DFT results

Formula	Space group	System	Functional	Remark	Result
fluorinated w-ZnO(101̄0) (11.9 F/nm²)	-	ligand transfer F* + In(CH3)3 → CH3* + InF(CH3)2, which hands CH3 to a top Zn atom (originally bonded to 4 F and 1 O), surface area of 1.34 nm² per cell	r2SCAN+rVV10	the surface is metastable, as it has a lower form	ZPE correction to the activation energy from the adsorbed state -0.02 eV; ZPE correction to ETS (referenced to separated reactants) 0.00 eV; zero-point vibrational energy correction to the adsorption energy before reaction 0.02 eV; reaction ZPE change, ΔZPE_rxn (separated products minus separated reactants) 0.00 eV
a 4-atom Cu cluster on fluorinated α-Al2O3(0001), with 15.3 bridging F per nm²	-	unreacted with the surface	PBEsol	the same calculation in r2SCAN+rVV10 missed its lab check	energy of the heaped or upright form less the flat-lying form -0.10 eV
Cl_ad on the Al/Rh-terminated (110) facet of RhAl	-	-	rev-vdW-DF2	this method missed its lab check on binding energies	harmonic ΔG_ads at 200 °C, 10 Pa -2.56 eV; harmonic ΔG_ads at 300 °C, 10 Pa -2.35 eV; harmonic ΔG_ads at 400 °C, 10 Pa -2.15 eV
YAl3N4	Cm	interstitial Si, an ordered alloy	r2SCAN	the guest may have taken a host atom's site; this charge state isn't settled	r_min(Si–N), charge state q = +4 1.70 Å; r_min(Si–N), charge state q = +3 1.69 Å
SiH4 adsorbed on GaAs(100)-(2×2), ending in As-S pairs	-	associative (non-dissociative) adsorption at 0.78 nm⁻²	RPBE-D3//r2SCAN+rVV10	not checked against measurements	adsorption energy (negative if bound) -0.27 eV
amorphous InGaZnO4	-	Ga atom (bonded to 4 O; 3.63 Å from the defect) at an O vacancy (charge 0; the missing O was bonded to 1 In and 3 Zn; nearest metals Zn at 1.6 Å, In at 1.7 Å, Zn at 1.8 Å, Zn at 2.8 Å and Zn at 3.3 Å)	LAK on r2SCAN geometries	such values missed their lab check; a learned potential made the glass; includes a lasting rearrangement of the glass	⁷¹Ga C_Q 13.5 MHz
a-In-Zn-O (cation ratio In:Zn = 2:1)	-	In atom (bonded to 5 O; 3.58 Å from the defect) at an O vacancy holding one H (charge -1; as H on metal; the missing O was bonded to 3 In; nearest metals In at 1.5 Å, In at 2.1 Å, In at 2.4 Å, Zn at 2.4 Å and In at 3.6 Å)	LAK on r2SCAN geometries	such values missed their lab check, which had only other elements; a learned potential made the glass; it may ionize in a larger cell; metals trap two of the electrons, and in HSE06 such forms are almost never as stable as charge +1; includes a lasting rearrangement of the glass	¹¹⁵In nuclear quadrupole coupling constant (C_Q) 314 MHz
Al(CH₃CH(CH₂)CH₃)2F* → Al(CH₃CH(CH₂)CH₃)F* + CH₃CH(CH₂)CH₃* on the Al/Co-terminated CoAl(110) surface	-	-	harmonic transition-state theory on optB88-vdW//rev-vdW-DF2	the same calculation in rev-vdW-DF2 missed its lab check on barriers; an earlier saddle may be higher; no saddle was found on the path	log10 of the forward rate constant in s⁻¹ at 200 °C 12.1; log10 of the forward rate constant in s⁻¹ at 300 °C 12.5; log10 of the forward rate constant in s⁻¹ at 400 °C 12.7; log10 of the reverse rate constant in s⁻¹ at 300 °C, per site at unit coverages 9.6; log10 γ at 300 °C, γ = reaction probability per gas-surface collision 0.0
P-doped (202̄1)[12̄10] symmetric tilt grain boundary in hcp Ru	-	dopant on Ru site, 4.18 dopant atoms/nm²	r2SCAN + Landauer transport	this method missed its lab check on pure metals' clean boundaries; may not be converged	segregation-induced change in GB specific resistance 0.23 fΩ m²; RA 0.696 fΩ m²; average reflection probability R 51.1 %; G/A (Landauer) 0.7343 ×10¹⁵ S/m²
Mg in place of one Si atom 0.3 Å below the Ni/Si-terminated NiSi(111) surface	-	axes b < a < c	rev-vdW-DF2	-	Mg height above the topmost atoms of the clean surface 0.02 Å; Δr(Mg) relative to the lattice site 0.63 Å; Mg–Ni nearest-neighbour distance 2.48 Å; Mg–Si nearest-neighbour distance 2.80 Å; net charge on magnesium (Bader partitioning) 1.41 e; greatest distance moved by a host atom 0.27 Å
NH₃/Rh(111)	-	-	r2SCAN+rVV10//rev-vdW-DF2	the same calculation in rev-vdW-DF2 missed its lab check on binding energies; the slab's lower magnetic state isn't used	harmonic ΔG_ads at 200 °C, 10 Pa -0.12 eV; harmonic ΔG_ads at 300 °C, 10 Pa 0.10 eV; harmonic ΔG_ads at 400 °C, 10 Pa 0.31 eV
bare W(110)	-	full inhibitor layer of CF3C2H4SH (bound by CF3C2H4SH → C3H4SF3* + ½ H2), 1.48 nm² cell, 6.1 molecules per nm²	r2SCAN+rVV10	its electronic state is in doubt	maximum gap diameter in the layer after loss of its most weakly bound molecule 2.8 Å; covered area fraction (van der Waals spheres) 1; widest opening diameter 0.0 Å; average height of each molecule's highest atom above the surface 7.0 Å
non-polar orthorhombic (Pbcn) ZrO2 with In on 6.25% of the cation sites and Ta on 6.25% of the cation sites	-	stress-free, one quasi-random Zr28In2Ta2O64 cell	r2SCAN	not checked against measurements	smallest pseudocubic lattice constant 4.973 Å; intermediate pseudocubic lattice parameter 5.227 Å; max(apc, bpc, cpc) 5.728 Å
Ta-site B in amorphous Ru₅₀Ta₅₀	-	averaged over sites	r2SCAN	not checked against measurements; a learned potential made the glass; only 2 sites gave a value	E_sub with μ_B and μ_Ta set to the bulk elements 1.14 eV
pristine rutile TiO₂(110)	-	reaction Ti* + CH3OH(g) → Ti(OCH3)* + H* (on O) at a top Ti atom (originally bonded to 5 O), surface area of 1.15 nm² per cell	RPBE//r2SCAN+rVV10	not checked against measurements; sensitive to the slab's thickness	energy change on ligand uptake -0.57 eV
perovskite SrTiO₃:Ba (1 Ba_Sr per 4 f.u.)	-	P4mm film in (001) orientation, strained -1% along both in-plane directions, a ≤ b in the pseudocubic basis	r2SCAN+rVV10	not checked against measurements; for one orientation of the dopants; omits the quantum motion that keeps real SrTiO3 non-polar; includes local shifts around the defects	site-averaged Ti polar displacement δa 0.000 Å; mean Ti polar displacement along the b axis 0.000 Å; average Ti polar off-centering along c 0.112 Å
m-hafnium oxide	-	Au replacing Hf (Au(Hf))	DD-RSH-CAM	-	free-to-bound emission linewidth at room temperature (hole capture in charge state -2) 0.76 eV
purple plague (AuAl₂)	Fm3̄m, No. 225	vacancy on the Au sublattice (V(Au))	r2SCAN + dilute-defect thermodynamics	this method missed its lab check on diffusion in compounds	effective formation energy at 300 °C in the stoichiometric crystal 2.21 eV; effective formation energy at 300 °C with 0.2 at.% excess Al 1.27 eV; effective formation energy at 300 °C with 0.2 at.% excess Au 3.15 eV
gaseous BCl(PH3)	-	name: chloro(phosphine)boron	B2GP-PLYP-D3(BJ)//ωB97X-D3(BJ)	a ground state's spin is unsure; the neutral has a lower form	singlet–triplet electronic energy gap (ET − ES) 0.26 eV
H at an interstitial site in amorphous In-Zn oxide (In:Zn = 5:1 at. ratio)	-	EF at the CBM, referenced to ½H₂	HSE06	a learned potential made the glass; not checked against measurements; some of its traps are shallow in r2SCAN, and may ionise in a larger cell	standard deviation of the site-dependent formation energy for the charge state q = -1 0.47 eV
aqueous MoO₂(OH)-OMoO₂OH + HCl reaction (Mo–O cleavage, MoO₃ cluster model)	-	3 extra explicit H2O, preassociated etchant at 1 mol/L, alternative to the lowest path found, direct route, no adduct	ωB97M-V/SMD//B3LYP-D4	this method missed its lab check; the metal has fewer neighbors than in many solids, so may react far more easily than its film; the metal may hold too few waters; ωB97M-V's barriers on metals are below measured ones; forms with a further bridge, which can be much lower, were left out	Gibbs free energy barrier at 25 °C (largest rise from the reactants or any preceding minimum) 104.1 kJ mol⁻¹
one Ir atom on a free-standing trigonal-prismatic (1H) MoSe₂ monolayer lacking one Se atom in the upper face and the Se atom directly beneath it	-	-	rev-vdW-DF2 on r2SCAN+rVV10 geometries	not checked against measurements; leaving the opening costs more	permeation barrier across the sheet, referenced to the landing site 0.50 eV
O(2×1)/Mo(110) with threefold-hollow adsorption at θ_O = 0.5	-	C atom (in C4H10Al; bonded to 2 H, C and Al; one of 2 alike) of reacted AlEt3 (split into C4H10Al (on O) and C2H5 (on Mo)), at a coverage of 0.89/nm²	r2SCAN+rVV10	other products may be lower	r(C-H) 1.10 Å; d_C-C 1.54 Å; r(C-Al) 1.97 Å; vertical offset Δz from the highest non-H atom of the pre-adsorption surface 2.2 Å
H replacing O in the Mo(110) / a-Al₂O₃ / Mo(110) stack with 6.2 O atoms per nm² in excess	-	in amorphous Al₂O₃, 9.1 Å from the outermost electrode layer at interface 1, site with 3 Al nearest neighbours, areal density 8.9×10¹³ cm⁻²	LAK	one site in one model	charge state at the electrode Fermi level 1 e; electron transfer to the electrode from the defect (QTAIM/Bader), number of electrons 0.49; Bader charge of the H atom -0.80 e
gas-phase reaction S(NMe2)2 → S(NMe2) + NMe2	-	-	a collision-limit estimate on CCSD(T)//PBE0-D3(BJ)	not checked against measurements	common logarithm of an upper bound on the high-pressure-limit rate constant in s⁻¹ at 200 °C -2.4; common logarithm of an upper bound on the high-pressure-limit rate constant in s⁻¹ at 300 °C 1.5; common logarithm of an upper bound on the high-pressure-limit rate constant in s⁻¹ at 400 °C 4.2
vapor-phase ligand metathesis of RhCl(CO)₂ with Si₂H₆ giving RhH(CO)₂ and SiH₃SiH₂Cl	-	-	transition-state theory with Eckart tunneling on CCSD(T)//ωB97X-D3(BJ)	not checked against measurements; one step's saddle wasn't found in DFT; overstated, as the saddle lies below the reactants; the pair may be trapped as a complex; its basis overbinds saddles with such heavy atoms, so the barrier is probably too low	common logarithm of the high-pressure limiting rate coefficient in cm³ molecule⁻¹ s⁻¹ at 100 °C -9.5; common logarithm of the high-pressure limiting rate coefficient in cm³ molecule⁻¹ s⁻¹ at 200 °C -9.7; common logarithm of the high-pressure limiting rate coefficient in cm³ molecule⁻¹ s⁻¹ at 300 °C -10.3; common logarithm of the high-pressure limiting rate coefficient in cm³ molecule⁻¹ s⁻¹ at 400 °C -10.9
SiO₂(101) (α-cristobalite, single SiOH: 4.9 nm⁻²)	-	Mo atom (in C5MoO5; bonded to 5 C, and to O of the surface) of the adsorbed product of the step Mo(CO)6 → Mo(CO)5* + CO, at a coverage of 0.61/nm²	HSE06 ΔSCF on r2SCAN+rVV10 geometries	its lab check passed, but had no case like this; its calibration, in a metal, may not carry over; the product may have lower forms; less sure for a transition metal in a compound	Mo 3d5/2 binding energy (referenced to the vacuum level of the adsorbate-free surface, calibrated to one measured line) 233.88 eV
gaseous ScCl2(NHMe)	-	-	PBE0-D3(BJ)	-	permanent electric dipole moment 3.06 D; HOMO eigenvalue -7.40 eV; theoretical HOMO-LUMO energy gap 5.12 eV; ZPE 146.6 kJ mol⁻¹; S⦵(298 K) 380 J/(mol K); harmonic wavenumber of the strongest infrared band 471 1/cm
adatom of F on the S face of free-standing Janus 2H-MoSSe monolayer	-	-	rev-vdW-DF2	not checked against measurements	binding energy of the free neutral atom to the sheet (positive if bound) 1.80 eV
Si(110), with one H on each top Si atom	-	etch step (*Si)(*SiH)2SiH + HCl(g) → (*Si)(*SiH)SiHCl + *SiH2 (HCl breaking the Si-Si chain bond), 1.25 nm² cell	r2SCAN+rVV10	-	newly formed Si–Cl bond distance in the product state 2.09 Å; newly formed Si–H bond distance in the product state 1.49 Å
Si–N bond rupture upon HF attack on the silicon nitride model compound Si(NH₂)₃-NHSiF₃ in aqueous media	-	3 additional explicit H₂O, etchant at 1 mol L⁻¹, alternative pathway (associative) rather than the lowest found	r2SCAN-D4/SMD//B3LYP-D4	this method missed its lab check; ωB97M-V's Si-N barriers are far below those from measured etch rates	Gibbs free energy barrier at 25 °C (largest rise from the reactants or any preceding minimum) 85.5 kJ mol⁻¹
non-crystalline Zn₂SiO₄	-	reaction Si-O + HF → Si-F + H-O of one molecule with one Si-O bond, for cleavage of an individual 1.64 Å Si–O bond chosen for a low-lying transition state, target Si bearing 4 O, departing O shared by 1 Si and 2 Zn at 108° and 125° to that bond	transition-state theory on r2SCAN+rVV10	not checked against measurements; a learned potential made the glass; other bonds change too; may be several orders of magnitude too high; the search is unsure in glasses with a metal; rough, as the saddle's unstable mode wasn't resolved; includes a lasting rearrangement of the glass; a higher saddle may lie on the way; no tunnelling or back reaction	log10 of the number of reactions per bond per second at 25 °C when equilibrated with the gas at 1 bar 2.0